Simulation summary

According to r²SCAN, Zr20Si13 (P2/m, No. 10) has a mean atoms-in-molecules (AIM) charge on Zr of 1.21 e and a mean atoms-in-molecules (AIM) charge on Si of -1.86 e. At the r²SCAN level, YCoNi2 (R-3m, No. 166) shows a mean atoms-in-molecules (AIM) charge on Y of 1.57 e, a mean atoms-in-molecules (AIM) charge on Co of -0.33 e and a mean atoms-in-molecules (AIM) charge on Ni of -0.62 e. At the r²SCAN level, antiperovskite Na3OCl shows a mean atoms-in-molecules (AIM) charge on Na of 0.85 e, a mean atoms-in-molecules (AIM) charge on O of -1.61 e and a mean atoms-in-molecules (AIM) charge on Cl of -0.94 e. According to r²SCAN, V2CoRh (P4/mmm, No. 123) has a mean atoms-in-molecules (AIM) charge on V of 0.94 e, a mean atoms-in-molecules (AIM) charge on Co of -0.86 e and a mean atoms-in-molecules (AIM) charge on Rh of -1.02 e. According to r²SCAN, CaPt3Si2 (C2/m, No. 12) has a mean atoms-in-molecules (AIM) charge on Ca of 1.45 e, a mean atoms-in-molecules (AIM) charge on Pt of -1.23 e and a mean atoms-in-molecules (AIM) charge on Si of 1.12 e. According to r²SCAN, Li2PbSiSeS3 (Cm) has a mean atoms-in-molecules (AIM) charge on Li of 0.89 e, a mean atoms-in-molecules (AIM) charge on Pb of 1.12 e, a mean atoms-in-molecules (AIM) charge on Si of 2.61 e, a mean atoms-in-molecules (AIM) charge on Se of -1.27 e and a mean atoms-in-molecules (AIM) charge on S of -1.41 e. According to r2SCAN+U+rVV10, C6H12CaCoO12 (C2/c, No. 15) has a mean atoms-in-molecules (AIM) charge on Ca of 1.66 e, a mean atoms-in-molecules (AIM) charge on Co of 1.50 e, a mean atoms-in-molecules (AIM) charge on H of 0.45 e, a mean atoms-in-molecules (AIM) charge on C of 1.12 e and a mean atoms-in-molecules (AIM) charge on O of -1.28 e. According to r2SCAN+rVV10, Cs5Am2S4AtCl8 (Immm, No. 71) has a mean atoms-in-molecules (AIM) charge on Cs of 0.85 e, a mean atoms-in-molecules (AIM) charge on Am of 1.93 e, a mean atoms-in-molecules (AIM) charge on S of -0.38 e, a mean atoms-in-molecules (AIM) charge on At of -0.75 e and a mean atoms-in-molecules (AIM) charge on Cl of -0.73 e. According to r²SCAN, NaErO2 (C2/c, No. 15) has a mean atoms-in-molecules (AIM) charge on Na of 0.86 e, a mean atoms-in-molecules (AIM) charge on Er of 2.12 e and a mean atoms-in-molecules (AIM) charge on O of -1.49 e. At the r²SCAN level, Ti2NbMo (C2/m, No. 12) shows a mean atoms-in-molecules (AIM) charge on Ti of 0.66 e, a mean atoms-in-molecules (AIM) charge on Nb of -0.31 e and a mean atoms-in-molecules (AIM) charge on Mo of -1.02 e. At the r2SCAN+U level, ZnNiPdO4 (Imma, No. 74) shows a mean atoms-in-molecules (AIM) charge on Zn of 1.34 e, a mean atoms-in-molecules (AIM) charge on Ni of 1.33 e, a mean atoms-in-molecules (AIM) charge on Pd of 1.49 e and a mean atoms-in-molecules (AIM) charge on O of -1.04 e. According to r²SCAN, MgAs2Se4 (C2/m, No. 12) has a mean atoms-in-molecules (AIM) charge on Mg of 1.66 e, a mean atoms-in-molecules (AIM) charge on As of 0.68 e and a mean atoms-in-molecules (AIM) charge on Se of -0.75 e.